Crystal & Space group & Case & Functional & Remark & Result \\
\hline
gas-phase reaction Al(Me-amd)I2 → Al(CH3NC(CH3)NCH2)I2 + H & - & Me-amd: N,N'-dimethylacetamidinate & a collision-limit estimate on CCSD(T)//PBE0-D3(BJ) with Lindemann falloff & not checked against measurements & decadic logarithm of the maximum rate coefficient in s⁻¹ at 300 °C in 100 Pa of N$_{2}$ -17.8 \\
HfZrO$_{4}$ & Pc & missing O atom neighboring a Ga dopant on a Hf site, polar orthorhombic phase, Hf and Zr in alternate (001) planes, charge -1, on the O site with 2 Hf at 2.04 to 2.14 Å and 1 Zr at 2.17 Å, atom: Hf with 6 O at 2.01 to 2.24 Å, 2.2 Å from the defect & HSE06 ΔSCF on r²SCAN geometries & such values missed their lab check, which had only other elements; the frozen core may make Hf's shifts 10 to 20% too large & ΔBE(Hf 4f) vs. defect-free bulk -0.20 eV \\
(Ca, Zr)-codoped w-AlN with Ca on 8.33% and Zr on 8.33% of cation sites & - & (0001) film at 0% biaxial strain, one quasi-random Al40Ca4Zr4N48 cell & r²SCAN+rVV10 & not checked against measurements & stiffened longitudinal acoustic velocity along c 9.53 km/s \\
isolated neutral Sc–Ru diatomic system & - & lowest electronic state found, head-on collision, by centre-of-mass energy & scalar-relativistic r²SCAN & not checked against measurements & closest-approach distance at 1000 eV 0.582 Å; closest-approach distance at 3000 eV 0.3998 Å \\
Pt(PF3)4 adsorbed on α-cristobalite SiO2(101) with 4.9 single silanols per nm² & - & coverage 0.61 per nm², intact & ωB97M-V//r²SCAN+rVV10 & the same calculation in r2SCAN+rVV10 missed its lab check & E$_{ad}$ (negative values indicate attraction to the surface) -0.73 eV \\
reaction H2* → 2 H* on Ru(0001) precovered with 1.9 dmpd per nm² & - & 1.59 nm² cell, dmpd: 2,4-dimethylpentadienyl & r²SCAN+rVV10//rev-vdW-DF2 & the same calculation in rev-vdW-DF2 missed its lab check on clean surfaces' barriers; an adsorbed state may be short-lived & activation energy (E$_{a}$) relative to the adsorbed reactant state 0.00 eV \\
aqueous [Ga(CH3O3S)(H2O)5]²⁺ & - & octahedral, singlet, ligand bound by 1 sulfuryl O; ligand, in any protonation state: methanesulfonate & B3LYP-D4/C-PCM with no outer waters & - & bond length from Ga to the ligand's sulfuryl O 1.946 Å; shortest Ga–OH2 bond length 1.987 Å; max. gallium–water bond length r(Ga–O$_{w}$) 2.014 Å \\
beta-Ga$_{2}$O$_{3}$ & - & C dopant on an O site, in its lowest form at each charge & HSE06 hybrid DFT & the supercell may bias an open shell's anisotropy; not checked against measurements & variation in defect formation energy with Fermi level at the top of the valence band, charge state -1, isotropic volume change of -1.5% 104 meV; variation in defect formation energy with Fermi level at the top of the valence band, charge state -1, isotropic volume change of +1.5% -104 meV; formation energy at -2% (001) biaxial strain relative to the unstrained crystal, charge state -1, Fermi level at the valence band maximum 298 meV; formation energy at +2% (001) biaxial strain relative to the unstrained crystal, charge state -1, Fermi level at the valence band maximum -413 meV; change in defect formation energy at -1% strain under uniaxial stress along [100], charge state -1, Fermi level at the VBM 28 meV; change in defect formation energy at +1% strain under uniaxial stress along [100], charge state -1, Fermi level at the VBM -28 meV \\
Mo & Im-3m & in shear on (001) along [100], other stresses relaxed & r2SCAN meta-GGA & - & stiffness of the softest long-wavelength acoustic mode at a shear strain of 24.5% 15.3 GPa \\
amorphous In-Ga-Zn oxide (In:Ga:Zn = 2:2:1) & - & O atom (bonded to 2 In and 1 Ga; 3.40 Å from the defect) at interstitial H (charge -1; as H on metal; nearest metals In at 1.7 Å, In at 3.1 Å, In at 3.2 Å, Ga at 3.4 Å and Ga at 3.5 Å) & HSE06 on r²SCAN geometries & such values missed their lab check; a learned potential made the glass; usually not the lowest form at this charge; includes a lasting rearrangement of the glass & ¹⁷O quadrupole coupling constant (C_Q) 6.23 MHz \\
F-doped, Ti-deficient anatase TiO$_{2}$ (4 F_O + 1 V_Ti in 8 f.u.) & - & lowest arrangement found, stress-free & DFT (PBEsol) & the same calculation in r2SCAN+rVV10 missed its lab check; these methods wrongly put other TiO2 phases below rutile & relative energy (rutile = 0) -8.5 meV per formula unit \\
clean TiN(100) surface & - & reaction Mo(PhEt)2 → C16H19Mo* + H* (by C-H scission, on the surface's metal atoms; Mo(PhEt)2 = bis(ethylbenzene)molybdenum) at a full inhibitor layer of pyridine (bound by pyridine → C5H4N* + ½ H2; 4.5 per nm²), 1.78 nm² cell, gas at 10 Pa & transition-state theory on r²SCAN+rVV10 & not checked against measurements; a structure isn't fully relaxed; its electronic state is in doubt; other bonds change too; the inhibitors move aside, over an unknown barrier; with estimated vibrations & log10 of the net rate per site in s⁻¹ at 150 °C, ignoring competing reactions -24.1; log10 of the net rate per site in s⁻¹ at 250 °C, ignoring competing reactions -19.9; log10 of the net rate per site in s⁻¹ at 350 °C, ignoring competing reactions -16.9 \\
reduced-density amorphous InGaZnO$_{4}$ (ρ = 5.53 g cm⁻³) & - & O atom (bonded to 1 In, 1 Ga and 2 Zn; 3.87 Å from the defect) at interstitial H (charge -1; as H on metal; nearest metals Zn at 1.8 Å, In at 1.9 Å, Zn at 2.5 Å, Ga at 2.8 Å and In at 3.1 Å) & r2SCAN meta-GGA & such values missed their lab check; a learned potential made the glass; usually not the lowest form at this charge & ¹⁷O quadrupole coupling constant (C_Q) 2.65 MHz; η (EFG) 0.05 \\
β-Si3N4(0001) with 6.0 OH and 6.0 NH per nm², after replacing 0.7 OH per nm² by Cl & - & 1.50 nm² cell & HSE06//r²SCAN+rVV10 & the starting surface has a lower form & vacuum level offset between the modified and unmodified surfaces (modified minus unmodified), referenced to the bulk-like region of the slab -0.05 eV \\
gas-phase dissociative electron attachment e⁻ + OsMe4 → OsMe3 + CH3⁻ & - & - & PBE0-D3(BJ)//ωB97X-D3(BJ) & not checked against measurements & 0 K thermochemical threshold energy 3.02 eV \\
P in place of one Ir atom in the top plane of the Ir(111) surface & - & - & BEEF-vdW on rescaled rev-vdW-DF2 geometries & the same calculation in rev-vdW-DF2 missed its lab check on pure metals & E$_{form}$(P_Ir) with respect to PH$_{3}$(g) − 3/2 H$_{2}$(g) and solid Ir -0.37 eV; segregation energy relative to the equivalent site 4.4 Å below the surface (negative if this site is favored) -1.49 eV \\